Simulation summary

We ran TPSS on Sn substituting for Al in NaAlSi in P4/nmm (1 in 8) (remark: doubtful: it includes the strain energy of another functional's geometry) and found that its substitution energy is 0.8 eV.
When the (110) surface of BN in F-43m (12.8 Å film) is calculated with PBE, the computed band gap is 2.5 eV. Experimentally, bulk BN (zincblende, F-43m) has a band gap of 6.4 eV (300 K).
We ran PBEsol on the (11-20) surface plane of Na3Cl2I in P-3m1, #164 (slab thickness = 8.5 Å) and found that its CBM depth below vacuum is 2.3 eV.
We ran r2SCAN on the (100) surface plane of WHf in Cmmm, #65 (slab thickness = 10.0 Å) and found that its work function φ is 3.7 eV.
We ran LDA on a Sn_As center in Fe2AsI in P4mm, #99 (12.5% Sn-doped) and found that its near-Fermi-level density of states (DOS, window half-width ≈ 0.4 eV) is 0.647 states/eV per atom, its spin polarisation near the Fermi level is -10.14 %, its total magnetic moment per cell is 38.68 Bohr magnetons and its highest spin magnetic moment among all atomic sites is 2.465 Bohr magnetons.
We ran LAK on Bi substituting for Nb in TaNbC2 in P-3m1 (1 in 8) and found that its near-Fermi-level density of states (DOS, window half-width ≈ 0.4 eV) is 0.314 states/eV per atom.
When the (100) surface plane of Pd2CaGe2 in I4/mmm, #139 (slab thickness = 8.7 Å) is calculated with PBE, the surface energy is 0.9 J/m2.
We ran PBE on the (0001) surface of alpha-quartz SiO2 in P3221 (7.3 Å film) and found that its VBM depth below vacuum is 8.6 eV. When SiO2 (amorphous) is measured, the ionisation energy is 9.4 eV.
When the (100) surface plane of GaTlTe2 in I4/mcm, #140 (slab thickness = 12.5 Å) is calculated with PBEsol, the surface energy is 0.2 J/m2.
We ran WC on SnGeSi4O12 in C222, #21 (remark: doubtful) and found that its hole effective mass (harmonic mean over directions) is 2.237 m₀.
When a neutral v_Cu center in Cu2ThSi2 in I4/mmm, #139 (25-atom supercell) is calculated with AM05, the near-Fermi-level density of states (DOS, window half-width ≈ 0.4 eV) is 0.310 states/eV per atom.
We ran PET-OMat-S (machine-learned potential) on V3Nb2TaN6 in P-6, #174 and found that its polycrystalline shear modulus in the Voigt-Reuss-Hill approximation is 152.9 GPa, its Young's modulus (Voigt–Reuss–Hill average) is 391.4 GPa, its single-crystal elastic constant C11 is 470.7 GPa, its single-crystal elastic constant C12 is 228.0 GPa, its single-crystal elastic constant C13 is 168.7 GPa and its single-crystal elastic constant C33 is 604.1 GPa.